Calculated properties

Y3RhPd2In2Sn in Cm, neutral Rh-on-Pd antisite, 27-atom cell, from the pure elements; r2SCAN; formation energy: 0.2 eV